When the fluorine–nitrogen-vacancy complex in the vicinity of the Si(001)–Si₂N₂O interface (0.2 Å from interface 1 on the Si side) is calculated with r2SCAN (remark: one site in one model; the defect moves or rebonds away from this site; not checked against measurements), the fluorine binding energy relative to the interstitial 3.3 Å inside amorphous Si₂N₂O, with the Fermi level at the silicon valence band maximum (positive if bound) is 1.89 eV.